Computed values

[r2SCAN+rVV10] unsupported (0001) nanosheet of 2 cation layers taken from the wurtzite polymorph of AlN (P6_3mc), 2×2 in-plane cell, positive termination decorated with F⁻ and negative termination with H⁺, 3 of each per 33 Å² (remark: not checked against measurements; sensitive to the arrangement of H; the k-mesh can miss a band edge): EA (bulk band edge, positive polar face) = 2.63 eV, electron affinity from the bulk CBM at the negative polar surface = -0.45 eV
[r2SCAN+rVV10] freestanding (001)-oriented antipolar Pbca Hf0.5Zr0.5O2 thin film with a thickness of 6 cation layers, indexed with a = 10.0 Å, b = 5.2 Å, c = 5.1 Å, alternating Hf/Zr planes, +3% in-plane biaxial strain, unpassivated (remark: not checked against measurements; it may have no barrier to the lower form; only metastable; the k-mesh can miss a band edge): electron affinity from the bulk band edge for the surface with the higher vacuum level = 4.06 eV, depth of the bulk conduction band minimum below vacuum on the lower-vacuum-level side = 3.90 eV
[HSE06 on r2SCAN+rVV10 geometries] free-standing (011) slab of polar orthorhombic (Pca21) HfO2 with 8 cation layers, polar along c, 1 × (2 N in place of 3 O) on each face of the 37 Å² cell (remark: not checked against measurements; the k-mesh can miss a band edge): electron affinity E_vac − EC on the side with positive bound polarization charge = 1.78 eV, electron affinity (EA) on the face with negative polarisation charge = 2.53 eV
[one-shot HSE06 on r2SCAN+rVV10 orbitals and geometries] a free-standing (100) film of 6 cation layers cut from cubic (fluorite, Fm-3m) CeO2, with 1 × (3 O replaced by 2 N) on each face per 29 Å² cell (remark: not checked against measurements; one-shot gaps come out too wide in this compound; the k-mesh can miss a band edge): EA (bulk band edge, mean of both faces) = 1.73 eV
[HSE06 on r2SCAN+rVV10 geometries] 4-cation-layer free-standing (-201) slab of C2/m θ-Al2O3, Miller indices referred to a 11.8 × 2.9 × 5.6 Å cell, clean surface (remark: not checked against measurements; the k-mesh can miss a band edge): EA (bulk band edge, mean of both faces) = 2.07 eV
[one-shot HSE06 on r2SCAN+rVV10 orbitals and geometries] a free-standing (210) film of 8 cation layers cut from antipolar orthorhombic (Pbca) ZrO2, indexed on a 10.1 × 5.3 × 5.1 Å cell, with 6 H2O taken up on each face per 74 Å² cell (remark: not checked against measurements; sensitive to the arrangement of H; the k-mesh can miss a band edge): EA (bulk band edge, mean of both faces) = 1.60 eV
[one-shot HSE06 on r2SCAN+rVV10 orbitals and geometries] free-standing GeO2(110) (α-PbO2-type parent phase, Pbcn, No. 60, thickness of 8 cation layers), Miller indices referred to a 4.3 × 5.3 × 4.8 Å cell, clean surface (remark: not checked against measurements; the k-mesh can miss a band edge): EA (bulk band edge, mean of both faces) = 5.21 eV
[one-shot HSE06 on r2SCAN+rVV10 orbitals and geometries] a free-standing (101) film of 6 cation layers cut from rutile (P42/mnm) TiO2, 2×1 cell, with 1 × (O replaced by 2 Cl) on each face per 50 Å² cell (remark: not checked against measurements; one-shot gaps come out too wide in this compound; the k-mesh can miss a band edge): electron affinity referenced to the mean vacuum level of the two surfaces = 4.88 eV, calculated VBM–CBM gap (counting any surface states) = 3.93 eV
[one-shot HSE06 on r2SCAN+rVV10 orbitals and geometries] I41/amd TiO2 (anatase) as a freestanding (101) slab 6 cation layers thick, (2×1) surface supercell, unpassivated, 1 Mg_Ti + 1 V_O per 39 Å², dopants in the top cation layer (remark: not checked against measurements; one-shot gaps come out too wide in this compound; the k-mesh can miss a band edge): electron affinity of the surface near the dopants = 3.72 eV, EA (far face) = 4.24 eV, calculated VBM–CBM gap (counting any surface states) = 4.13 eV
[r2SCAN+rVV10] a free-standing (100) film of 6 cation layers cut from rutile (P42/mnm) SnO2, 2×1 cell, with 1 × (3 O replaced by 2 N) on each face per 30 Å² cell (remark: not checked against measurements; the k-mesh can miss a band edge): EA (bulk band edge, mean of both faces) = 5.17 eV
[r2SCAN+rVV10] free-standing (110) film of 10 cation layers cut from zinc blende (F-43m) ZnO, indices based on a 4.5 × 4.5 × 4.5 Å unit cell, 2×2 supercell, coverage of 6 H2O per 58 Å² on each side (remark: not checked against measurements; sensitive to the arrangement of H; the k-mesh can miss a band edge): EA (bulk band edge, mean of both faces) = 4.12 eV